Simulation summary

ReMnBa2O6 (space group I4/mmm) | HSEsol | largest spin moment on one atom: 4.258 μB
Al2Ga5InAs8 (space group R3m), neutral As vacancy defect (VAs) (site 5 of 8), 48-site supercell | r2SCAN | largest spin moment on one atom: 0.148 μB
SmKF4 (space group Pnma) | r2SCAN | largest spin moment on one atom: 4.803 μB
MnTl2Cl2Br4 (space group I4/mmm), neutral Cl interstitial (Cl(i)), 36-site supercell | r2SCAN | largest spin moment on one atom: 3.086 μB
Mg4Sc4CoNi (space group Cmmm) | PBEsol (remark: doubtful) | largest spin moment on one atom: 0.241 μB
Cu2FeGeSe4 (space group Fmm2) | HSE06 | largest spin moment on one atom: 3.431 μB
CrCuSr2O3S (space group P4/nmm) | EV93 | largest spin moment on one atom: 2.743 μB
inverse spinel Ga2CuO4 (space group Imma) | LDA+U | largest spin moment on one atom: 0.718 μB